HSE06 hybrid DFT predicts that a neutral Pd vacancy in ScPdCu in Cmcm (36-atom cell, from the pure elements) (remark: doubtful: it includes the strain energy of another functional's geometry) has a defect formation energy of 2.42 eV.

optB88-vdW predicts that the neutral point defect Vac_Te in hafnium ditelluride (HfTe2) in P-3m1 (Hf-rich chemical potentials, 27 atoms per supercell, biaxial ε∥ = -2.4% in (0001)) (remark: doubtful: it includes the strain energy of another functional's geometry) has a defect formation energy of 1.57 eV.

r2SCAN meta-GGA gives the neutral point defect Vac_O (site 1 of 4) in ZnMg7O8 in P4/mmm (32-atom cell, chemical potentials of the pure elements) a defect formation energy of 6.59 eV.

DFT (PBEsol) gives a neutral Si-on-Ge antisite in GeSiO4 in Pc (24-atom cell, from the pure elements) a defect formation energy of -3.54 eV.

SevenNet-0 (machine-learned potential) predicts that a neutral O vacancy in LaCuOTe in P4/nmm (32-atom cell, from the pure elements) has a defect formation energy of 5.46 eV.

DFT (PBEsol) gives a neutral W-on-Ta antisite (site 2 of 2) in Ta2W3MoN6 in Cm (36-atom cell, from the pure elements) a defect formation energy of 1.94 eV.

r2SCAN+rVV10 gives the neutral point defect Vac_Pd in PdSe6Cl2 in P21/c (36-atom cell, chemical potentials of the pure elements) a defect formation energy of 2.19 eV.

DFT (PBEsol) predicts that the neutral point defect Hg_I (site 4 of 5) in Hg2AgI5 in P1 (32-atom cell, chemical potentials of the pure elements) (remark: doubtful) has a defect formation energy of 1.42 eV.

r2SCAN meta-GGA gives the neutral point defect Pd_i in Pd9Ca2Sb4 in P-3m1 (45-atom cell, chemical potentials of the pure elements) a defect formation energy of -0.34 eV.

MACE-MPA-0 (machine-learned potential) predicts that a neutral As vacancy in Hf2AsP in R3m (52-atom cell, from the pure elements) has a defect formation energy of 3.25 eV.

r2SCAN meta-GGA predicts that the neutral point defect Vac_Sn (9-fold site) in Sn4Ir6La in P-6m2 (33-atom cell, chemical potentials of the pure elements) has a defect formation energy of 1.87 eV.

SevenNet-l3i5 (machine-learned potential) predicts that the neutral point defect O_i in Pd14TiMg in P4/mmm (32-atom cell, chemical potentials of the pure elements) has a defect formation energy of -1.22 eV.